Computed values

We ran vdW-DF-C09 on the (100) surface of MgAg8In2 [C2/m] (7.2 Å film) (remark: doubtful: it includes the strain energy of another functional's geometry) and found that its γ$_{surf}$ is 1.20 J/m^2.

We ran PBEsol on a (11$\bar{2}$0) slab of rhombohedral La$_2$RuSi [R3m] (6.3 Å slab) and found that its electronic density of states near the Fermi level (within about 0.2 eV) is 0.992 states/eV per atom.

We ran HSE06 on a (10$\bar{1}$0) slab of trigonal ordered Pb$_2$CdSe$_{2.5}$Te$_{0.5}$ [P$\bar{3}$m1] (3.7 Å slab) and found that its electron affinity χ is 3.65 eV.

When orthorhombic ZnGaSnSb$_3$ [Imm2] is calculated with r2SCAN, the electronic density of states near the Fermi level (within about 0.4 eV) is 0.067 states/eV per atom.